Simulation summary

compound & case & functional & remark & result \\
\hline
La-doped wurtzite Ga0.75Sc0.25N with La on 8.33% of cation sites & no applied stress, one SQS realization with cell contents Ga32Sc12La4N48, uniformly poled (one domain) & DFT-HSE06 & the same calculation in r2SCAN+rVV10 missed its lab check & d33 12.5 pm/V; d31 -4.9 pm/V; d15 -4.9 pm/V; effective piezoelectric coefficient d33,f of a clamped film along c 7.74 pm/V \\
wurtzite AlN alloyed with Mg and W at 12.5% and 4.17% of the cation sites, respectively & no applied stress, one SQS realization with cell contents Al40Mg6W2N48, uniformly poled (one domain) & DFT-r2SCAN & the same calculation in r2SCAN+rVV10 missed its lab check & d33 8.2 pm/V; d31 -3.0 pm/V; d15 -2.4 pm/V; effective piezoelectric coefficient d33,f of a clamped film along c 6.05 pm/V \\
orthorhombic Pca2_1 ZrO2 with Al and Gd on 6.25% and 6.25% of the cation sites and compensating V_O on 3.12% of the O sites & mechanically free, single Zr28Al2Gd2O62 SQS, monodomain, long axis as 1, polarization as 3, sign of P taken from the fluorite reference & DFT-PBEsol & not checked against measurements; a more distorted form of the stress-free polar phase is lower & d33 -4.7 pm/V; d31 -3.2 pm/V; d32 -1.9 pm/V; d15 -4.2 pm/V; d24 11.9 pm/V; effective piezoelectric coefficient d33,f of a clamped film along c -6.20 pm/V \\
wurtzite AlN alloyed with B and Gd at 4.17% and 4.17% of the cation sites, respectively & no applied stress, one SQS realization with cell contents Al44B2Gd2N48, uniformly poled (one domain) & DFT-PBEsol & the same calculation in r2SCAN+rVV10 missed its lab check & d33 6.5 pm/V; d31 -2.7 pm/V; d15 -3.5 pm/V; effective piezoelectric coefficient d33,f of a clamped film along c 4.66 pm/V \\
wurtzite AlN alloyed with Zn and Ge at 12.5% and 12.5% of the cation sites, respectively & no applied stress, one SQS realization with cell contents Al36Zn6Ge6N48, uniformly poled (one domain) & DFT-PBEsol & the same calculation in r2SCAN+rVV10 missed its lab check & d33 4.9 pm/V; d31 -2.2 pm/V; d15 -3.6 pm/V; effective piezoelectric coefficient d33,f of a clamped film along c 3.64 pm/V \\
polar orthorhombic (Pca21) HfO2 with Tb on 12.5% of the cation sites and compensating vacancies on 3.12% of the O sites & stress-free, one quasi-random Hf28Tb4O62 cell, single domain, axis 1 the long one and 3 along the polarization as counted from fluorite & DFT-r2SCAN & not checked against measurements & d33 -0.9 pm/V; d31 -0.3 pm/V; d32 -2.4 pm/V; d15 1.4 pm/V; d24 8.0 pm/V; effective piezoelectric coefficient d33,f of a clamped film along c -1.79 pm/V \\
wurtzite AlN with Fe on 4.17% of the cation sites & stress-free, one quasi-random Al46Fe2N48 cell, single domain & DFT-HSE06 & the same calculation in r2SCAN+rVV10 missed its lab check & d33 5.3 pm/V; d31 -2.2 pm/V; d15 -2.6 pm/V; effective piezoelectric coefficient d33,f of a clamped film along c 4.00 pm/V \\
wurtzite AlN alloyed with Mg and Ta at 16.7% and 8.33% of the cation sites, respectively & no applied stress, one SQS realization with cell contents Al36Mg8Ta4N48, uniformly poled (one domain) & DFT-r2SCAN & the same calculation in r2SCAN+rVV10 missed its lab check & d33 8.6 pm/V; d31 -3.2 pm/V; d15 -2.5 pm/V; effective piezoelectric coefficient d33,f of a clamped film along c 6.12 pm/V \\
wurtzite Al0.75Sc0.25N with Zn on 4.17% of the cation sites and O on 4.17% of the anion sites & no applied stress, one SQS realization with cell contents Al34Sc12Zn2N46O2, uniformly poled (one domain) & r²SCAN+rVV10 & this method missed its lab check & d33 15.0 pm/V; d31 -5.6 pm/V; d15 -2.8 pm/V; effective piezoelectric coefficient d33,f of a clamped film along c 9.11 pm/V \\
orthorhombic Pca2_1 Hf0.5Zr0.5O2 with La and Ge on 6.25% and 3.12% of the cation sites and compensating V_O on 1.56% of the O sites & mechanically free, single Zr15Hf14La2GeO63 SQS, monodomain, long axis as 1, polarization as 3, sign of P taken from the fluorite reference & DFT-PBEsol & not checked against measurements & d33 -2.0 pm/V; d31 -1.8 pm/V; d32 -2.0 pm/V; d15 -1.1 pm/V; d24 11.1 pm/V; effective piezoelectric coefficient d33,f of a clamped film along c -3.32 pm/V \\
polar Pca2₁ phase of Hf0.5Zr0.5O2 with 12.5 cat.% Sn & mechanically free, single Hf14Zr14Sn4O64 SQS, monodomain, long axis as 1, polarization as 3, sign of P taken from the fluorite reference & DFT-r2SCAN & not checked against measurements & d33 -4.2 pm/V; d31 -13.6 pm/V; d32 -1.3 pm/V; d15 -7.6 pm/V; d24 4.9 pm/V; effective piezoelectric coefficient d33,f of a clamped film along c -6.29 pm/V \\
wurtzite GaN alloyed with Zn and Hf at 16.7% and 16.7% of the cation sites, respectively & no applied stress, one SQS realization with cell contents Ga32Zn8Hf8N48, uniformly poled (one domain) & r²SCAN+rVV10 & this method missed its lab check & d33 8.9 pm/V; d31 -3.6 pm/V; d15 -3.6 pm/V; effective piezoelectric coefficient d33,f of a clamped film along c 5.88 pm/V \\
wurtzite GaN alloyed with Zn and Hf at 12.5% and 12.5% of the cation sites, respectively & no applied stress, one SQS realization with cell contents Ga36Zn6Hf6N48, uniformly poled (one domain) & DFT-PBEsol & the same calculation in r2SCAN+rVV10 missed its lab check & d33 7.8 pm/V; d31 -3.3 pm/V; d15 -3.4 pm/V; effective piezoelectric coefficient d33,f of a clamped film along c 5.19 pm/V \\
polar Pca2₁ Hf0.5Zr0.5O2 containing Sb on 18.8% of cation sites together with compensating O-site vacancies on 4.69% of O sites & mechanically free, single Hf13Zr13Sb6O61 SQS, monodomain, long axis as 1, polarization as 3, sign of P taken from the fluorite reference & DFT-HSE06 & not checked against measurements; uncertain, as one strain is very soft & d33 -3.2 pm/V; d31 -10.8 pm/V; d32 -4.7 pm/V; d15 -22.0 pm/V; d24 3.8 pm/V \\
polar Pca2₁ HfO2 containing Sm on 12.5% of cation sites together with compensating O-site vacancies on 3.12% of O sites & mechanically free, single Hf28Sm4O62 SQS, monodomain, long axis as 1, polarization as 3, sign of P taken from the fluorite reference & r²SCAN+rVV10 & not checked against measurements & d33 -1.6 pm/V; d31 1.6 pm/V; d32 -3.0 pm/V; d15 4.0 pm/V; d24 8.2 pm/V; effective piezoelectric coefficient d33,f of a clamped film along c -2.17 pm/V \\
wurtzite GaN with Li on 4.17% of the cation sites and Ti on 8.33% of the cation sites & stress-free, one quasi-random Ga42Ti4Li2N48 cell, single domain & DFT-PBEsol & the same calculation in r2SCAN+rVV10 missed its lab check & d33 3.4 pm/V; d31 -1.7 pm/V; d15 -3.1 pm/V; effective piezoelectric coefficient d33,f of a clamped film along c 2.41 pm/V \\
Si-doped polar orthorhombic (Pca2_1) Hf0.5Zr0.5O2 with Si on 3.12% of the cation sites and uncompensated vacancies on 3.12% of the O sites & mechanically free, single Zr16Hf15SiO62 SQS, monodomain, long axis as 1, polarization as 3, sign of P taken from the fluorite reference & DFT-PBEsol & not checked against measurements & d33 -1.6 pm/V; d31 -2.6 pm/V; d32 -3.4 pm/V; d15 -2.0 pm/V; d24 8.0 pm/V; effective piezoelectric coefficient d33,f of a clamped film along c -3.43 pm/V \\
polar Pca2₁ phase of Hf0.5Zr0.5O2 with 6.25 cat.% Ce & mechanically free, single Hf15Zr15Ce2O64 SQS, monodomain, long axis as 1, polarization as 3, sign of P taken from the fluorite reference & r²SCAN+rVV10 & not checked against measurements & d33 -2.7 pm/V; d31 -2.3 pm/V; d32 -2.5 pm/V; d15 -2.3 pm/V; d24 7.6 pm/V; effective piezoelectric coefficient d33,f of a clamped film along c -4.28 pm/V \\
polar orthorhombic (space group No. 29) ZrO2 with Si on 6.25% of cation sites, the dopants arranged to fill adjacent cation planes normal to c in turn & zero stress, Zr30Si2O64 supercell, single domain, axis 1 ∥ long axis, axis 3 ∥ P (fluorite reference) & DFT-PBEsol & not checked against measurements & d33 -1.6 pm/V; d31 -1.7 pm/V; d32 -4.4 pm/V; d15 -3.1 pm/V; d24 11.2 pm/V; effective piezoelectric coefficient d33,f of a clamped film along c -3.57 pm/V \\
wurtzite AlN alloyed with Li and P at 8.33% and 8.33% of the cation sites, respectively & no applied stress, one SQS realization with cell contents Al40Li4P4N48, uniformly poled (one domain) & DFT-HSE06 & the same calculation in r2SCAN+rVV10 missed its lab check & d33 6.0 pm/V; d31 -2.4 pm/V; d15 -2.5 pm/V; effective piezoelectric coefficient d33,f of a clamped film along c 4.31 pm/V \\
wurtzite Al0.67Sc0.33N alloyed with Ca and Si at 4.17% and 4.17% of the cation sites, respectively & no applied stress, one SQS realization with cell contents Al28Sc16Si2Ca2N48, uniformly poled (one domain) & r²SCAN+rVV10 & this method missed its lab check & d33 21.9 pm/V; d31 -8.2 pm/V; d15 -3.1 pm/V; effective piezoelectric coefficient d33,f of a clamped film along c 11.46 pm/V \\
orthorhombic Pca2_1 ZrO2 with La and Y on 6.25% and 6.25% of the cation sites and compensating V_O on 3.12% of the O sites & mechanically free, single Zr28La2Y2O62 SQS, monodomain, long axis as 1, polarization as 3, sign of P taken from the fluorite reference & DFT-HSE06 & not checked against measurements; the polar phase is strongly distorted; functionals disagree widely & d33 0.6 pm/V; effective piezoelectric coefficient d33,f of a clamped film along c 0.13 pm/V \\
polar Pca2₁ Hf0.5Zr0.5O2 containing Fe on 6.25% of cation sites together with compensating O-site vacancies on 1.56% of O sites & mechanically free, single Hf15Zr15Fe2O63 SQS, monodomain, long axis as 1, polarization as 3, sign of P taken from the fluorite reference & DFT-PBEsol & not checked against measurements & d33 -2.6 pm/V; d31 -5.3 pm/V; d32 -2.9 pm/V; d15 -4.4 pm/V; d24 8.9 pm/V; effective piezoelectric coefficient d33,f of a clamped film along c -4.88 pm/V \\
Al-doped ferroelectric orthorhombic ZrO2 (Pca2_1, 12.5% of cation sites) with charge-compensating vacancies on 3.12% of the O sites and the dopants successively filling adjacent cation planes perpendicular to the a axis & zero stress, Zr28Al4O62 supercell, single domain, axis 1 ∥ long axis, axis 3 ∥ P (fluorite reference) & r²SCAN+rVV10 & not checked against measurements; the polar phase is strongly distorted & d33 -3.5 pm/V; d31 5.5 pm/V; d32 -9.4 pm/V; d15 0.1 pm/V; d24 16.9 pm/V; effective piezoelectric coefficient d33,f of a clamped film along c -4.79 pm/V \\